Task: estimate the GFN1-xTB (tight binding) result for B4AlNAs4 in R3m.
Answer: harmonic mean of the directional hole effective masses 0.318 m_0, polycrystalline shear modulus in the Voigt-Reuss-Hill approximation 103.0 GPa, VRH Young's modulus 249.7 GPa, single-crystal elastic constant C11 315.5 GPa and single-crystal elastic constant C12 69.27 GPa

Q: What does GGA-PBEsol give for SnSi4C5 in Imm2 (-1% biaxial strain in the (001) plane)?
A: The harmonic mean of the directional hole effective masses is 0.576 m_0, the ΔE vs. the undeformed cell is 2.791 meV per atom and the half-trace of the in-plane stress tensor (compression negative) is -3.942 GPa.

Q: What does GGA-PBEsol give for Zr2PbCaO6 in #123 (remark: doubtful)?
A: The harmonic mean of the directional hole effective masses is 1.547 m_0.

Task: estimate the rev-vdW-DF2 result for Zn3GeO4 in R3m (remark: doubtful: the gap is so narrow that the bands may be inverted).
Answer: harmonic mean of the directional hole effective masses 3.229 m_0

Q: What does GLLB-SC give for Ti2BiNaO6 in #99 (at 8 GPa)?
A: The harmonic mean of the directional hole effective masses is 0.558 m_0.

Task: estimate the GGA-PBEsol result for Al3In2P3As2 in #160 (+2.4% biaxial strain in the (0001) plane, other dimensions held).
Answer: harmonic mean of the directional hole effective masses 0.212 m_0, ΔE vs. the undeformed cell 13.96 meV per atom and half-trace of the in-plane stress tensor (compression negative) 3.815 GPa

Q: What does vdW-DF give for anatase HfO2 in I41/amd (remark: doubtful)?
A: The harmonic mean of the directional hole effective masses is 1.868 m_0.

Task: estimate the r²SCAN result for AlGa2N3 in #12.
Answer: harmonic mean of the directional hole effective masses 0.661 m_0

Q: What does PBEsol+D3(BJ) give for Au3NaSe2 in #164?
A: The harmonic mean of the directional hole effective masses is 0.321 m_0, the polycrystalline shear modulus in the Voigt-Reuss-Hill approximation is 9.66 GPa, the VRH Young's modulus is 26.56 GPa, the single-crystal elastic constant C11 is 53.82 GPa and the single-crystal elastic constant C12 is 45.74 GPa.

Q: What does LAK give for YGaAl2N4 in C2/m (+0.5% uniaxial strain along [100]) (remark: doubtful: the cells may differ in a second way, such as a distortion that only some of them made, so their differences needn't come from the stated change)?
A: The harmonic mean of the directional hole effective masses is 0.494 m_0, the ΔE vs. the undeformed cell is 6.727 meV per atom and the tension-positive uniaxial stress is 0.640 GPa.

Q: What does PW91 give for beta-Si3N4 in P63/m (-2% biaxial strain in the (10-10) plane)?
A: The harmonic mean of the directional hole effective masses is 1.051 m_0.

Task: estimate the LDA result for MnBr2 in #12 (+0.8% biaxial strain in the (001) plane) (remark: doubtful).
Answer: harmonic mean of the directional hole effective masses 1.465 m_0